formula	space group	theory	volume per atom [Å³/atom]
tetragonal BSi2P	I-42d	GGA-PBEsol	15.1
tetragonal Rb2TeCl2Br4	I4/m	HSE	35.1
orthorhombic VGe2 (vanadium digermanide)	Fddd	HSE	14.3
rhombohedral Zn2Mg2SeTe3	R3m	HSE	29.5